According to SevenNet-0+D3(BJ) (machine-learned potential), monoclinic BeCuGaSe3 (Cm, no. 8) has a volume of 20.0 Å3/atom.
According to r2SCAN, monoclinic Cd3Zn3SeOTe4 (Cm, no. 8) has a volume of 27.4 Å3/atom.
At the r2SCAN level, tetragonal HfZrPt4Ni2 (I4/mmm, no. 139) shows a volume of 15.1 Å3/atom.
According to r2SCAN, tetragonal TaNbAgNi (P4mm, no. 99) has a volume of 16.0 Å3/atom.
According to r2SCAN, rhombohedral BaLa2Ir (R3m, no. 160) has a volume of 40.8 Å3/atom.
According to HSE06, monoclinic Ba2Sr2AsSbI2 (P2/m, no. 10) has a volume of 41.8 Å3/atom.
According to PET-OMat-S (machine-learned potential), cubic Al4N3P (P-43m, no. 215) (P = 4 GPa) has a volume of 12.5 Å3/atom.
At the PET-OMat-S (machine-learned potential) level, trigonal Al4B2As3Sb3 (P3m1, no. 156) shows a volume of 23.5 Å3/atom.
According to MACE-MPA-0+D3(BJ) (machine-learned potential), hexagonal ZrS2 (zirconium disulphide) (P6_3mc, no. 186) has a volume of 22.4 Å3/atom.
According to r²SCAN0, Ag2HgGeS3Te (Cm) has a volume of 24.9 Å3/atom.
At the HISS+SOC level, orthorhombic VWIr2 (Cmmm, no. 65) shows a volume of 14.1 Å3/atom.
At the PBEsol level, monoclinic Sc2Al2GeO8 (C2/m, no. 12) shows a volume of 10.5 Å3/atom.